First-principles data

Formula; Symmetry; System; Theory; Remark; Result
sinoite (N₂OSi₂); -; Mn_Si, charge 0, spin 3/2, about C1 symmetry, nucleus: Si with 1 O at 1.62 Å and 3 N at 1.71 to 1.73 Å, 3.03 Å from the atom with the most spin; DD-PBE0 on HSE06 geometries; -; Voronoi atomic spin population ρ 0.008 electrons
α-quartz SiO2; P3221; B on Si's site next to interstitial Na, charge +1, spin 1/2, about C1 symmetry, nucleus: Si with 4 O at 1.59 to 1.67 Å, 1.67 Å from the atom with the most spin; PBEsol on HSE06 geometries; not fully relaxed; Voronoi atomic spin population ρ -0.009 electrons
monoclinic HfO2; P21/c; Al on Hf's site next to La on Hf's site, charge -1, spin 1/2, about C1 symmetry, nucleus: La with 8 O at 2.23 to 3.26 Å, part of the defect, 2.47 Å from the atom with the most spin; HSE06 hybrid DFT; this charge is never the stable one; "Voronoi atomic spin population ρ 0.013 electrons; s-orbital spin population in the atom's PAW sphere 0.002 electrons; PAW-sphere p spin population of the atom 0.008 electrons; integrated d spin density inside the atomic PAW sphere 0.002 electrons; f-orbital spin population in the atom's PAW sphere 0.002 electrons"
InP; -; P_In-Mg_In, charge 0, spin 1/2, about C1 symmetry, nucleus: In with 4 P at 2.54 to 2.61 Å, 6.46 Å from the atom with the most spin; r²SCAN on HSE06 geometries; -; Voronoi atomic spin population ρ 0.018 electrons
monoclinic ZrO2; P21/c; F on O's site next to Mg on Zr's site, charge 0, spin 1/2, on the O site with 3 Zr at a mean 2.09 Å, about C1 symmetry, nucleus: F with 1 Mg at 2.06 Å and 2 Zr at 2.16 to 2.26 Å, part of the defect, 2.74 Å from the atom with the most spin; r²SCAN on HSE06 geometries; this charge is never the stable one; Voronoi atomic spin population ρ 0.002 electrons
diamond-cubic Ge; Fd-3m; interstitial Mn, at the measured lattice, charge +1, spin 2, about C3v symmetry, nucleus: Ge with 4 Ge at 2.44 to 2.45 Å, 6.32 Å from the atom with the most spin, mean of 6 alike; PBEsol on HSE06 geometries; -; Voronoi atomic spin population ρ -0.002 electrons
cubic O₃Y₂; -; Hᵢ-N_O, charge -1, spin 1/2, about C1 symmetry, nucleus: Y with 6 O at 2.24 to 2.39 Å, 3.78 Å from the atom with the most spin; DD-PBE0 on HSE06 geometries; this charge is never the stable one; Voronoi atomic spin population ρ 0.142 electrons
beta-N₄Si₃; -; Tc_Si, charge +2, spin 1/2, about Cs symmetry, nucleus: Si with 4 N at 1.70 to 1.81 Å, 3.09 Å from the atom with the most spin, mean of 2 alike; r²SCAN on HSE06 geometries; -; Voronoi atomic spin population ρ 0.008 electrons
wurtzite GaN; P63mc; Fe on Ga's site next to S on N's site, charge +1, spin 5/2, about C3v symmetry, nucleus: Fe with 3 N at 1.93 Å and 1 S at 2.29 Å, part of the defect and with the most spin; PBEsol on HSE06 geometries; -; Voronoi atomic spin population ρ 3.739 electrons
α-Al2O3; R-3c; Ga on Al's site next to a vacancy of O, charge -1, spin 1/2, about C1 symmetry, nucleus: Al with 5 O at 1.79 to 2.09 Å, 2.51 Å from the atom with the most spin; PBEsol on HSE06 geometries; -; Voronoi atomic spin population ρ 0.120 electrons
GaP; -; O_P-Mg_Ga, charge -1, spin 1/2, about Cs symmetry, nucleus: P with 4 Ga at 2.35 to 2.36 Å, 5.95 Å from the atom with the most spin, mean of 2 alike; DD-PBE0 on HSE06 geometries; -; Voronoi atomic spin population ρ 0.020 electrons
Si; -; Se_Si-Ge_Si, charge +1, spin 1/2, about C3v symmetry, nucleus: Se with 3 Si at 2.49 to 2.51 Å and 1 Ge at 2.66 Å, part of the defect, 2.66 Å from the atom with the most spin; r²SCAN on HSE06 geometries; probably depends on the cell's size; Voronoi atomic spin population ρ 0.020 electrons
4H-SiC; P63mc; F on C's site next to Sc on Si's site, 4H polytype, charge -1, spin 1/2, on the hexagonal site of Si and the quasi-cubic site of C, about Cs symmetry, nucleus: C with 4 Si at 1.88 to 1.94 Å, 3.46 Å from the atom with the most spin, mean of 2 alike; r²SCAN on HSE06 geometries; -; Voronoi atomic spin population ρ 0.046 electrons
hexagonal La₂O₃; -; Hᵢ-V_O, charge -3, spin 1, on the O site with 4 La at a mean 2.39 Å, about C3v symmetry, nucleus: La with 7 O at 2.37 to 2.79 Å, 3.87 Å from the atom with the most spin, mean of 3 alike; DD-PBE0 on HSE06 geometries; not fully relaxed; Voronoi atomic spin population ρ 0.041 electrons
zinc-blende BN; -; vanadium on the boron site, charge +1, spin 1/2, about D2d symmetry, nucleus: V with 4 N at 1.79 Å, part of the defect and with the most spin; PBEsol on HSE06 geometries; not a gapped ground state in this method; Voronoi atomic spin population ρ 0.898 electrons
C; Fd3̄m; Cd_C, charge +1, spin 3/2, about Td symmetry, nucleus: C with 4 C at 1.49 to 1.56 Å, 1.49 Å from the atom with the most spin, mean of 12 alike; r²SCAN on HSE06 geometries; -; Voronoi atomic spin population ρ 0.007 electrons
tetragonal rutile O₂Sn; -; Tc_Sn, charge +1, spin 1, about C2h symmetry, nucleus: Tc with 6 O at 1.94 to 1.99 Å, part of the defect and with the most spin; DD-PBE0 on HSE06 geometries; -; Voronoi atomic spin population ρ 1.612 electrons
AsGa; -; Hᵢ-Se_As, charge +1, spin 1/2, about C3v symmetry, nucleus: Ga with 4 As at 2.44 to 2.45 Å, 6.82 Å from the atom with the most spin, mean of 3 alike; r²SCAN on HSE06 geometries; this charge is never the stable one; Voronoi atomic spin population ρ 0.013 electrons
HfZrO4; Pc; Au on Hf's site, polar orthorhombic phase, Hf and Zr in alternate (001) planes, charge -2, spin 1/2, about C1 symmetry, nucleus: Au with 4 O at 2.09 to 2.24 Å, part of the defect and with the most spin; r²SCAN on HSE06 geometries; -; Voronoi atomic spin population ρ 0.528 electrons
zinc-blende GeSi; -; Sb_Si-P_Ge, an ordered alloy, charge +1, spin 1/2, about C3v symmetry, nucleus: Si with 4 Ge at 2.39 to 2.40 Å, 9.64 Å from the atom with the most spin, mean of 3 alike; HSE06 hybrid DFT; -; "Voronoi atomic spin population ρ 0.005 electrons; s-orbital spin population in the atom's PAW sphere 0.002 electrons"